Calculations on the gas-phase oxidative addition Mo(EtCp)2 + CH4 → MoH(EtCp)2(CH3) with r²SCAN-D4//ωB97X-D3(BJ) (remark: the same calculation in ωB97M-V missed its lab check on activation energies) yield a singlet TS enthalpy relative to isolated reactants (T = 298 K) of 51.0 kJ/mol. With CCSD(T)//ωB97X-D3(BJ), we obtain for the gas-phase addition MoOCl4 + H2S → Mo(OH)(SH)Cl4 (remark: not checked against measurements; its basis overbinds saddles with such heavy atoms, so the barrier is probably too low) a singlet TS enthalpy relative to isolated reactants (T = 298 K) of 131.6 kJ/mol.